First-principles data

formula	symmetry	observed	theory	remark	result
CdZnO<sub>2</sub>	Cmmm	-	PBEsol	doubtful	shear modulus (Hill average) 20.99 GPa; Young's modulus (Hill average) 59.29 GPa; Poisson's ratio (Hill average) 0.412; longitudinal speed of sound in a polycrystal 4.829 km/s; transverse speed of sound in a polycrystal 1.866 km/s; elastic Debye temperature 258.6 K
Zn<sub>2</sub>SeTe	P3m1	-	Stillinger-Weber (force field)	-	shear modulus (Hill average) 32.73 GPa; Young's modulus (Hill average) 86.15 GPa; elastic constant C11 132.3 GPa; elastic constant C12 63.28 GPa; elastic constant C13 49.14 GPa; elastic constant C33 118.8 GPa
fcc Pd	-	shear modulus = 43 GPa (polycrystal, coarse-grained, fully dense), Young's modulus = 117 GPa (99.5% purity), C11 = 227 GPa (single crystal), C12 = 174.15 GPa (single crystal, 220 K), C44 = 71.37 GPa (single crystal, 293 K, ultrasonic)	EAM (force field)	-	shear modulus (Hill average) 49.38 GPa; Young's modulus (Hill average) 136.6 GPa; elastic constant C11 232.8 GPa; elastic constant C12 175.7 GPa; elastic constant C44 71.29 GPa
CoCu3	Pm-3m	-	MACE-MPA-0 (machine-learned potential)	-	shear modulus (Hill average) 56.54 GPa; Young's modulus (Hill average) 149.6 GPa; highest zone-centre vibration of the computed cell 238.9 cm⁻¹; energy of mixing from Cu and Co in the Fm-3m structure 154.9 meV/atom; Poisson's ratio (Hill average) 0.323; longitudinal speed of sound in a polycrystal 4.948 km/s
monoclinic AlInGa2Zn2O8	No. 12	-	MACE-MPA-0+D3(BJ) (machine-learned potential)	-	shear modulus (Hill average) 73.65 GPa; Young's modulus (Hill average) 193.0 GPa; highest zone-centre vibration of the computed cell 646.6 cm⁻¹; Poisson's ratio (Hill average) 0.311; longitudinal speed of sound in a polycrystal 6.770 km/s; transverse speed of sound in a polycrystal 3.549 km/s
TaMoN<sub>2</sub>	P-6	-	PET-OMat-S (machine-learned potential)	-	shear modulus (Hill average) 126.8 GPa; Young's modulus (Hill average) 334.3 GPa; elastic constant C11 448.2 GPa; elastic constant C12 261.5 GPa; elastic constant C13 189.9 GPa; elastic constant C33 583.0 GPa
MgZnGe<sub>2</sub>O<sub>6</sub>	R3	-	MACE-MPA-0 (machine-learned potential)	-	shear modulus (Hill average) 72.70 GPa; Young's modulus (Hill average) 189.2 GPa; elastic constant C11 324.0 GPa; elastic constant C12 133.6 GPa; elastic constant C13 74.48 GPa; elastic constant C33 246.3 GPa
Cs<sub>6</sub>Cl<sub>5</sub>Br	Cmmm	-	PBEsol+D3(BJ)	-	shear modulus (Hill average) 14.30 GPa; Young's modulus (Hill average) 35.45 GPa